Computed values

At the r2SCAN ΔSCF on r2SCAN+rVV10 geometries level, an O atom (in C4H13N2O3Si; bonded to O and C) of the adsorbed product of the step O-SiH(NMe2)2* + O3 → O-SiH(NMe2)(NMeCH2-OOOH)* (earlier: SiH(NMe2)3 binds at O-H and loses NMe2 as HNMe2) on (101) face of alpha-cristobalite SiO2 carrying 4.9 hydroxyls per square nanometre as single silanols (coverage 0.61 × 10¹⁴ cm⁻²) (remark: its lab check passed, but had no case like this; the product may have lower forms) shows an initial-state part of the O 1s shift (relative to the substrate's own line) of 1.51 eV.
According to r2SCAN ΔSCF on r2SCAN+rVV10 geometries, a surface O atom (bonded to 2 Hf, and to Mo of the adsorbate; 0.1 Å below the adsorbate-free surface's top heavy atom) beside intact adsorbed MoF6 on HfO2(001) (monoclinic, aminated, 3.8 bridging NH2 + 3.8 bridging OH per nm²) (coverage 0.95 × 10¹⁴ cm⁻²) (remark: its lab check passed, but had no case like this; the surface is metastable, as it has a lower form; at best metastable, as a reacted form is lower) has an initial-state part of the O 1s shift (relative to the substrate's own line) of 1.48 eV.
According to r2SCAN ΔSCF on r2SCAN+rVV10 geometries, a surface O atom (bonded to H and Zn, and to O of the adsorbate; donating an H bond to O; 0.5 Å above the adsorbate-free surface's top heavy atom) beside adsorbed atomic O on (0001)-oriented wurtzite-phase ZnO, surface-hydroxylated to 5.6 bridging OH groups/nm² (coverage 0.92 × 10¹⁴ cm⁻²) (remark: the slab has an unscreened polarization field; the slab's own field lowers the top's lines by roughly 0.2 eV against the substrate's; a bond of the surface opens) has an initial-state part of the O 1s shift (relative to the substrate's own line) of 1.66 eV.
At the r2SCAN ΔSCF on r2SCAN+rVV10 geometries level, a surface O atom (bonded to H and 2 La; accepting an H bond from N; 0.1 Å above the adsorbate-free surface's top heavy atom) beside intact adsorbed aniline on hydroxylated (0001) slab of hexagonal La2O3 (OH coverage: 10.0 nm⁻²) (coverage 0.83 × 10¹⁴ cm⁻²) (remark: its lab check passed, but had no case like this; one of several forms of this termination; the surface is metastable, as it has a lower form; the substrate's O line converged slowly; a bond of the surface opens) shows an initial-state part of the O 1s shift (relative to the substrate's own line) of 1.02 eV.